Computed values

compound & symmetry & case & theory & remark & result \\
\hline
cubic Y2O3 & - & Au_i defect & r²SCAN with HSE06 band edges & a lower state may be missing; the carriers may be the host's own; a charge may not be stable; a further charge may be stable & most positive stable charge 4 e \\
C & No. 227 & Mn_i defect & r²SCAN with HSE06 band edges & a lower state may be missing & most positive stable charge 1 e \\
diamond cubic Si & Fd-3m & Sb on Si's site & r²SCAN with HSE06 band edges & a further charge may be stable; this method missed its lab check & most positive stable charge 1 e; q_min (lowest stable charge state) 0.00 e \\
InAl7N8 & Cm & Ir on Al's site, an ordered alloy, on the 4b site with 4 N neighbours at a mean 1.90 Å & DD-RSH-CAM & - & most positive stable charge 2 e \\
2H-WSe2 & P63/mmc & Sc on W's site & DD-RSH-CAM & this method missed its lab check & most positive stable charge 0.00 e \\
alpha-quartz GeO2 & No. 152 & Y_Ge defect & DD-RSH-CAM & this method missed its lab check & most positive stable charge 3 e; q_min (lowest stable charge state) -1 e \\
α-SnO & No. 129 & Nb_Sn defect & r²SCAN+rVV10 with HSE06 band edges & a charge may not be stable; this method missed its lab check & most positive stable charge 2 e \\
Pb2ZrTiO6 & R3m & As on Ti's site & HSE06 & this method missed its lab check & most positive stable charge 1 e; q_min (lowest stable charge state) -1 e \\
rhombohedral NbLiO3 & No. 161 & Al_i defect & DD-RSH-CAM & a lower state may be missing; the guest may have taken a host atom's site; a further charge may be stable; this method missed its lab check & most positive stable charge 3 e \\
ZrHfO4 & No. 2 & Cu_i defect, alloy with an ordered atomic arrangement & DD-RSH-CAM & a further charge may be stable; a lower state may be missing; this method missed its lab check & most positive stable charge 3 e; q_min (lowest stable charge state) -1 e \\
wurtzite GaN & - & Pt_i defect & r²SCAN with HSE06 band edges & a lower state may be missing; a further charge may be stable; a charge may not be stable & most positive stable charge 4 e \\
wurtzite ZnO & - & Zr_Zn defect & r²SCAN with HSE06 band edges & a further charge may be stable & most positive stable charge 2 e; q_min (lowest stable charge state) 0.00 e \\
C interstitial inside the layer of free-standing monolayer 2H-WS2 & - & - & dielectric-dependent range-separated hybrid r²SCAN & a further charge may be stable & stable charge state, max. 2 e; q_min (stable charge states) 0.00 e \\
cuprite Cu2O & - & Si_Cu defect & HSE06 & a further charge may be stable; a charge may not be stable & most positive stable charge 2 e \\
α-Al2O3 & R-3c & Nb on Al's site & HSE06 & - & most positive stable charge 2 e; q_min (lowest stable charge state) -1 e \\
rutile TiO2 & P42/mnm & Mo on Ti's site & HSE06 & - & most positive stable charge 2 e; q_min (lowest stable charge state) -1 e \\